Simulation summary

Crystal & Case & Theory & Remark & Quadrupole coupling C_Q of ¹⁷O [MHz] \\
\hline
amorphous InGaZnO4 & O atom (bonded to 1 In, 1 Ga and 2 Zn; to 1 In, 1 Ga and 1 Zn without the defect; 3.92 Å from the defect) at interstitial H (charge +1; as a hydroxyl; nearest metals Zn at 2.2 Å, In at 2.6 Å, Ga at 2.7 Å, In at 2.8 Å and Ga at 2.9 Å) & LAK on r2SCAN geometries & such values missed their lab check; a learned potential made the glass & 2.81 \\